Computed values

When Ti₂N₂BrCl in Pmmn is calculated with r2SCAN+D3, the magnetic moment is 0.00 Bohr magnetons per atom.
We ran r2SCAN+rVV10 on TiMnO₄ in Cmmm and found that its maximum local magnetic moment is 2.47 μB, its volume magnetization μ_0M is 0.00 T and its magnetic energy difference ΔE = E_other − E_FM (lowest-energy other order) is -11 meV per magnetic atom.
When Fe₂Rb₇F₁₁ in I4/mmm is calculated with r2SCAN+U, the mass density is 3.98 g/cm3.
We ran r2SCAN+U on MnK₂Cl₆ in Fm3̄m and found that its mass density is 2.51 g/cm3. Measurements on it find a density of 2.56 g/cm³ (K2PtCl6 type, powder, X-ray density).
When AuCd-type PtMo is calculated with DFT (PBE), the bulk modulus B is 276 GPa.
When Ga₄Pt₉Mn₆ in C2/m is calculated with r2SCAN meta-GGA, the mass density is 13.57 g/cm3, the energy above the convex hull of competing phases is 36 meV atom⁻¹, the energy of cohesion is 5.00 eV atom⁻¹ and the total density of states (TDOS) at E_F is 0.24 per eV per atom.
We ran r2SCAN+rVV10 on AlScMg₂Te₅ in P3m1 and found that its mass density is 4.84 g/cm3 and its energy of cohesion is 3.66 eV atom⁻¹.
We ran r2SCAN+rVV10 on Co₂Ta₃B₃Te in C2/m (wavelength: 633, thickness: 10) and found that its b* value is 2, its chroma C* is 2, its total solar absorptance of a smooth, flat surface is 47 %, its visible light transmittance of a film 10 nm thick is 21 %, its energy width of the hyperbolic regime is 0.00 eV and its polarization contrast in reflectance at 633 nm is 7 points.
When LiCrTcO4 in Cmc21 (transition: Néel) is calculated with r2SCAN+U fit to orders, the molecular-field Néel point (fit to ordered spin states) is 402 K, the Curie–Weiss temperature Θ_CW from exchange parameters fitted to magnetic orderings is -471 K, the width of the magnon spectrum from mapping the energies of magnetic orders onto a spin model is 99 meV and the spin-wave speed c from a spin model fitted to the energies of magnetic orderings is 1.0 km s⁻¹.
We ran r2SCAN+rVV10 on ThTeCl₂ in C2/m and found that its mass density is 5.81 g/cm3 and its energy of cohesion is 4.96 eV atom⁻¹.
When orthorhombic NaClO₄ is calculated with r2SCAN0, the formation enthalpy is -0.62 eV atom⁻¹. Experiment gives it a formation enthalpy of -92.18 kcal/mol (orthorhombic, 298 K).
When SrCaGe in Pnma is calculated with HSE06 hybrid DFT, the calculated bandgap is 0.61 eV.
When Li6CaPb2 in P-3m1 is calculated with r2SCAN meta-GGA, the V/N is 20.0 Å3/atom.
When Li47N11Te7 in P1 is calculated with HSE06 hybrid DFT, the calculated bandgap is 3.18 eV.
We ran r2SCAN+rVV10 on Li₂₅Na₈F₃₃ in P1̄ and found that its magnetic moment is 0.00 Bohr magnetons per atom.
When PbRbF₃ in Pnma is calculated with DFT (PBE), the calculated smallest direct gap is 3.55 eV.